Formula	Case	Functional	Remark	Adsorption energy of the reacted state relative to the gas-phase molecule (negative if exothermic) [eV]
AlMe2(OiPr) adsorbed on bare rutile TiO2(110)	coverage 0.87 per nm², reacted: split into AlC4H10O (on O and Ti) and CH3 (on Ti), 1 Al-C bond opened	r2SCAN+rVV10	not checked against measurements; depends on the slab's thickness; counts from the monomer, though the vapour can be largely dimers; other products may be lower	-3.08
Si(nPr)Cl3 adsorbed on bare θ-TaN(0001), ending in Ta	coverage 1.12 per nm², reacted: split into SiC3H7 (on Ta) and 3 × Cl (on Ta), 3 Si-Cl bonds opened	r2SCAN+rVV10	this method missed its lab check; the surface is metastable, as it has a lower form; other products may be lower	-7.58